First-principles data

Task: estimate the r2SCAN+rVV10 result for InAlF6 (01-12) (R-3) (remark: about 0.5 eV less on a face of like energy).
Answer: semilocal electron affinity 5.05 eV and semilocal ionisation energy 11.29 eV

Q: What does r2SCAN give for interstitial He in Ta6Ir2Pt5Sn7 (C2) (remark: in a cell of 20 atoms)?
A: The binding energy of one added He atom is -0.62 eV and the volume that one added He atom takes up is 2.0 Å³.

Q: What does r2SCAN+U+rVV10 give for the (11-2) surface of Cu(HSO4)2 (P21/c)?
A: The ionization energy is 8.31 eV.

Task: estimate the PBEsol result for the (310) surface of Sm4Re3Al5 (C2221).
Answer: work function 3.68 eV

Task: estimate the r2SCAN+U result for ahrensite (Fe2SiO4).
Answer: energy of formation -2.19 eV/atom
Experimentally, it has a formation enthalpy of -1471 kJ/mol (γ, 298 K).

Q: What does r2SCAN+U+rVV10 give for Ni7PtGa16S32 (C2/m)?
A: The largest atomic moment is 1.53 μB, the magnetisation is 0.00 T and the lead of parallel spins over the best other order is -7 meV per magnetic atom.

Task: estimate the r2SCAN result for Gd16Ga8O35 (P1).
Answer: volume 14.8 Å³/atom

Q: What does r2SCAN+rVV10 give for Hg15Se2 (P-3m1)?
A: The net moment is 0.00 μB/atom.

Q: What does r2SCAN give for Mg2Sc7InZrTe14Se2 (R3m)?
A: The net moment is 0.00 μB/atom.

Task: estimate the r2SCAN result for Ta3In2C2 (P-3m1).
Answer: energy of formation -0.47 eV/atom

Q: What does r2SCAN+rVV10 give for Nb8Sn3C6 (P-6m2)?
A: The bulk modulus is 192 GPa.

Task: estimate the HSE06 result for ZB InP.
Answer: calculated band gap 1.42 eV
As measured, it has a band gap of 1.42 eV (zincblende, direct).

Task: estimate the r2SCAN+rVV10 result for Bi5Te7 (C2/m) (spin-unpolarized).
Answer: density 6.39 g/cm³, cohesive energy 2.71 eV/atom and states at Fermi level 0.032 per eV per atom

Q: What does r2SCAN give for HgBe3Te4 (I-42m)?
A: The shear modulus is 31 GPa and the Young's modulus is 79 GPa.

Task: estimate the r2SCAN+rVV10 result for Ag2CdSi2P4 (100) (I-4) (remark: perhaps lowered by a distortion).
Answer: surface energy 0.79 J/m2

Q: What does r2SCAN+rVV10 give for Co3Se4 (P-3m1)?
A: The largest atomic moment is 1.89 μB, the magnetisation is 0.00 T, the size of the spin polarisation at Fermi level is 0.00 % and the lead of parallel spins over the best other order is -44 meV per magnetic atom.